DFT results

[DFT (PBE)] Ir3O8 [Cmmm]: lattice constant a = 6.259 Å, lattice constant b = 10.93 Å, lattice constant c = 3.711 Å, density = 9.215 g/cm³, mean distance to the nearest neighbour = 1.909 Å
[r2SCAN+D3(BJ)] hexagonal AlB7N8 [P-6m2, no. 187], at 2 GPa: lattice constant a = 2.597 Å, lattice constant c = 25.57 Å, density = 2.387 g/cm³, mean distance to the nearest neighbour = 1.499 Å, shortest distance from Al to its first shell of neighbours = 1.499 Å, longest distance from Al to its first shell of neighbours = 1.499 Å
[DFT (PBEsol)] trigonal PdNiAgIn2 [P3m1, no. 156]: lattice constant a = 4.353 Å, lattice constant c = 5.397 Å, density = 9.424 g/cm³, mean distance to the nearest neighbour = 2.625 Å, shortest distance from Pd to its first shell of neighbours = 2.687 Å, longest distance from Pd to its first shell of neighbours = 2.897 Å
[rev-vdW-DF2] monoclinic manganese iodide [C2/m, no. 12], uniaxially strained by +1.2% along [010]: lattice constant a = 7.088 Å, lattice constant b = 4.132 Å, lattice constant c = 6.727 Å, density = 5.204 g/cm³, mean distance to the nearest neighbour = 2.887 Å, shortest distance from Mn to its first shell of neighbours = 2.887 Å [observed: unstrained MnI2 (P-3m1): density = 5 g/cm³]